Computed values

At the r²SCAN+rVV10 on r²SCAN geometries level, the recoil ejection of HfCl from the surface of amorphous HfO2 with 6.7 OH per nm², then modified (added HCl: 0.8 per nm²) (entire HfCl fragment knocked perpendicularly away from the surface, initially held by 6 Hf–O bonds with its Hf atom 3.26 Å lower than the highest atom, lateral cell area 1.19 nm², 0 K) (remark: not checked against measurements; a learned potential made the glass) shows a frozen-atom removal energy (to take neutral HfCl far away with every atom frozen) of 21.50 eV.